Calculations on the gas-phase abstraction Ir(cod)Cp + H → Ir(cyclo[CH2CH2CHCHCH2CHCHCH])Cp + H2 (cod: 1,5-cyclooctadiene) with PBE0-D3(BJ)//ωB97X-D3(BJ) (remark: the same calculation in ωB97M-V missed its lab check on transition metals' reaction enthalpies) yield a reaction enthalpy at 298 K of -47.0 kJ/mol.

With PBE0-D3(BJ)//ωB97X-D3(BJ), we obtain for the gas-phase reaction MoCp2 + B(OH)(OSiH3)2 → MoH(OB(OSiH3)2)Cp2 (second reactant: a molecular model of boron's hydroxyl; surface modeled: silica) (remark: not checked against measurements) a reaction enthalpy at 298 K of -99.6 kJ/mol.

Calculations on the ligand-exchange pathway from Mo(CH2CHCH2)4 + SiH2Cl2 to Mo(CH2CHCH2)3Cl + SiH2ClCH2CHCH2 in the gas phase with PW6B95-D3(BJ)//ωB97X-D3(BJ) (remark: not checked against measurements) yield a reaction enthalpy at 298 K of 30.6 kJ/mol.

Calculations on the insertion reaction TaCl5 + GeH2 → Ta(GeH2Cl)Cl4 in the gas phase with r2SCAN-D4//ωB97X-D3(BJ) (remark: the same calculation in ωB97M-V missed its lab check on transition metals' reaction enthalpies; the bond is only partly broken in the product) yield a reaction enthalpy at 298 K of -151.6 kJ/mol.

Calculations on the ligand-exchange pathway from GeH3Cl + AlH3 to GeH4 + AlH2Cl in the gas phase with PW6B95-D3(BJ)//ωB97X-D3(BJ) (remark: not checked against measurements) yield a reaction enthalpy at 298 K of -96.9 kJ/mol.

With r2SCAN-D4//ωB97X-D3(BJ), we obtain for the gas-phase protolysis SiI2(CH3)2 + HI → SiI3CH3 + CH4 a reaction enthalpy at 298 K of -69.3 kJ/mol.

With PW6B95-D3(BJ)//ωB97X-D3(BJ), we obtain for the gas-phase protolysis B(CH3)3 + CH3C(O)OH → B(CH3)2(OC(CH3)(O)) + CH4 a reaction enthalpy at 298 K of -114.1 kJ/mol.

With r2SCAN-D4//ωB97X-D3(BJ), we obtain for the homogeneous gas reaction RhH(CO)4 + Cl → Rh(CO)4 + HCl (abstraction by Cl) (remark: the same calculation in ωB97M-V missed its lab check on transition metals' reaction enthalpies) a reaction enthalpy at 298 K of -149.5 kJ/mol.